Computed values

According to ωB97X-D3(BJ), the reactant complex of the gas-phase ligand exchange SnCl2 + Al(C2H5)3 → Sn(C2H5)Cl + Al(C2H5)2Cl (singlet) has an entropy with respect to the infinitely separated reactants (298 K, 1 bar) of -182.5 J/(mol K), a Sn–C distance for the extra bond between the two reactants of 3.10 angstrom, a MBO of the extra Sn–C bond between the two reactants of 0.13 and a net charge of the first reactant fragment from Hirshfeld population analysis of 0.17 e.

According to ωB97X-D3(BJ), the product complex of the gas-phase ligand exchange MoO(CH3)Cl3 + Al(CH3)3 → MoO(CH3)2Cl2 + Al(CH3)2Cl (singlet) has an entropy with respect to the infinitely separated reactants (298 K, 1 bar) of -181.9 J/(mol K), a Cl–Al distance for the extra bond between the two reactants of 2.36 angstrom, a MBO of the extra Cl–Al bond between the two reactants of 0.48 and a net charge of the first reactant fragment from Hirshfeld population analysis of 0.06 e.

According to ωB97X-D3(BJ), the reactant complex of the gas-phase ligand exchange Rh(MeCp)(chd) + Al(CH3)3 → Rh(CH3)(chd) + Al(MeCp)(CH3)2 (singlet; chd: 1,3-cyclohexadiene) has an entropy with respect to the infinitely separated reactants (298 K, 1 bar) of -186.9 J/(mol K) and a net charge of the first reactant fragment from Hirshfeld population analysis of 0.24 e.

At the ωB97X-D3(BJ) level, the W(CH3)F5···Ga(CH3)2F product complex formed by gas-phase ligand exchange between WF6 and Ga(CH3)3 (total electron spin 0) shows an entropy with respect to the infinitely separated reactants (298 K, 1 bar) of -170.5 J/(mol K), a F–Ga distance for the extra bond between the two reactants of 2.00 angstrom, a MBO of the extra F–Ga bond between the two reactants of 0.36 and a net charge of the first reactant fragment from Hirshfeld population analysis of -0.24 e.

According to ωB97X-D3(BJ), the reactant complex of the gas-phase ligand exchange TaF5 + In(CH3)3 → Ta(CH3)F4 + In(CH3)2F (singlet) has an entropy with respect to the infinitely separated reactants (298 K, 1 bar) of -162.2 J/(mol K) and a net charge of the first reactant fragment from Hirshfeld population analysis of 0.06 e.

At the ωB97X-D3(BJ) level, the product complex of the gas-phase abstraction MoHCp(CO)3 + O → MoCp(CO)3 + OH (triplet) shows an entropy with respect to the infinitely separated reactants (298 K, 1 bar) of -92.8 J/(mol K), a Mo–O distance for the extra bond between the two reactants of 1.99 angstrom, a MBO of the extra Mo–O bond between the two reactants of 0.97, a net charge of the first reactant fragment from Hirshfeld population analysis of 0.41 e and a spin density summed over the first reactant's atoms of 1.83.

At the ωB97X-D3(BJ) level, the CoClI···AlClI2 product complex formed by gas-phase ligand exchange between CoCl2 and AlI3 (S = 3/2) shows an entropy with respect to the infinitely separated reactants (298 K, 1 bar) of -148.7 J/(mol K), a Co–I distance for the extra bond between the two reactants of 2.69 angstrom, a MBO of the extra Co–I bond between the two reactants of 0.57, a Cl–Al distance for the extra bond between the two reactants of 2.19 angstrom, a MBO of the extra Cl–Al bond between the two reactants of 0.85 and a net charge of the first reactant fragment from Hirshfeld population analysis of 0.03 e.

According to ωB97X-D3(BJ), the product complex of the gas-phase abstraction Al(CH3CH(CH3)O)(CH3)2 + CF3 → Al(CH3CH(CH2)O)(CH3)2 + CHF3 (multiplicity = 2) has an entropy with respect to the infinitely separated reactants (298 K, 1 bar) of -157.6 J/(mol K), an Al–F distance for the extra bond between the two reactants of 2.35 angstrom, a MBO of the extra Al–F bond between the two reactants of 0.13, a net charge of the first reactant fragment from Hirshfeld population analysis of -0.05 e and a spin density summed over the first reactant's atoms of 0.99.

At the ωB97X-D3(BJ) level, the reactant complex (RC) of the protolysis InF3(g) + H2O2(g) → In(OOH)F2(g) + HF(g) (total electron spin 0) shows an entropy with respect to the infinitely separated reactants (298 K, 1 bar) of -145.1 J/(mol K) and a net charge of the first reactant fragment from Hirshfeld population analysis of -0.16 e.

At the ωB97X-D3(BJ) level, the reactant complex of the gas-phase abstraction Rh(MeCp)(chd) + O → Rh(cyclo[C(CH2)CHCHCHCH])(chd) + OH (triplet; chd: 1,3-cyclohexadiene) shows an entropy with respect to the infinitely separated reactants (298 K, 1 bar) of -115.6 J/(mol K), a Rh–O distance for the extra bond between the two reactants of 1.77 angstrom, a MBO of the extra Rh–O bond between the two reactants of 1.36, a net charge of the first reactant fragment from Hirshfeld population analysis of 0.32 e and a spin density summed over the first reactant's atoms of 1.04.

At the ωB97X-D3(BJ) level, the HfH2(CH3O)2···SiH3OCH3 product complex formed by gas-phase ligand exchange between HfH(CH3O)3 and SiH4 (total electron spin 0) shows an entropy with respect to the infinitely separated reactants (298 K, 1 bar) of -142.7 J/(mol K), a Hf–Si distance for the extra bond between the two reactants of 3.20 angstrom, a MBO of the extra Hf–Si bond between the two reactants of 0.16 and a net charge of the first reactant fragment from Hirshfeld population analysis of 0.09 e.

At the ωB97X-D3(BJ) level, the reactant complex of the gas-phase reaction Hf(CH3O)(MeCp)2(CH3) + Si(O)(OSiH3)2 → Hf(OSi(OCH3)(OSiH3)2)(MeCp)2(CH3) (singlet; second reactant: a molecular model of a silanone, which is an Si=O; surface modeled: silica) shows an entropy with respect to the infinitely separated reactants (298 K, 1 bar) of -245.1 J/(mol K), a Hf–O distance for the extra bond between the two reactants of 2.29 angstrom, a MBO of the extra Hf–O bond between the two reactants of 0.27 and a net charge of the first reactant fragment from Hirshfeld population analysis of 0.34 e.